* GaAl3N3Sb (space group P3m1), sheet, 1 layer: HISS+SOC (remark: doubtful) near-Fermi-level density of states (DOS, window half-width ≈ 0.2 eV) 0.092 states/eV per atom
* Ru4NiAl5 (space group P4/mmm): PBEsol near-Fermi-level density of states (DOS, window half-width ≈ 0.4 eV) 0.623 states/eV per atom